{"formula": "ordered W0.5Mo0.5Si2", "case": "thin (010)-oriented layer, approximately 8 Å in thickness, {001}-oriented in the parent tetragonal frame, aluminum in place of the outermost silicon", "xc": "RPBE", "vacuum work function [eV]": 3.1}
{"formula": "Sr2TiNbO6", "sg": "P4/mmm, #123", "xc": "DFT-PBEsol", "average volume per atom [Å³ per atom]": 12}